Within harmonic transition-state theory on r2SCAN+rVV10//rev-vdW-DF2, the reaction Ti(N(CH3)2)N* → Ti(N(CH3)2)* + N* on N/Ti-terminated TiN(100) (remark: the same calculation in rev-vdW-DF2 missed its lab check on barriers) is found to have a decadic logarithm of the forward rate coefficient in s⁻¹ at 200 °C of -22.2, a decadic logarithm of the forward rate coefficient in s⁻¹ at 300 °C of -15.9, a decadic logarithm of the forward rate coefficient in s⁻¹ at 400 °C of -11.5 and a log10 of the reverse reaction rate per site in s⁻¹ at unit coverages and 300 °C of 11.0.
Within ωB97X-D3(BJ), the product complex of the gas-phase ligand exchange MoOF4 + SiH3N(CH3)2 → MoO(N(CH3)2)F3 + SiH3F (spin-zero state) is found to have a silicon–fluorine distance for the bond that the reaction forms of 1.64 angstrom and a bond order (Mayer) of the Si–F bond formed on going from reactants to products of 0.88.
Within RPBE//rev-vdW-DF2, splitting of chemisorbed SiHI2 into adsorbed SiHI and an iodine adatom on Si-terminated TaSi2(10-12) (remark: no saddle, as the path falls straight to the products) is found to have a maximum energy along the proposed reaction path, relative to the adsorbed reactant of 0.03 eV.
Within PBEsol with a finer k-mesh on r2SCAN+rVV10 geometries, the short-circuited TiN(111)/wz-Al0.67Sc0.33N(0001)/TiN(111) heterostructure with each electrode terminated by its Ti plane (8 cation planes thick, ordered alloy with zigzag chains of the rarer cation, rock-salt TiN strained to fit the film, abrupt single-domain model, with 2/3 N added for each outermost cation at its top interface, polarized away from the top interface) (remark: the same calculation in HSE06 missed its lab check; the electrode is strained by up to 5.6%; an electrode reconstructed) is found to have a conduction-band offset from the electrode Fermi level (P away from the interface) of 1.62 eV, an electron barrier Φe at the interface with positive bound polarization charge of 1.41 eV, a Φp (P pointing away from the interface) of 1.24 eV and a hole SBH at the interface on the head side of the polarization vector of 1.46 eV.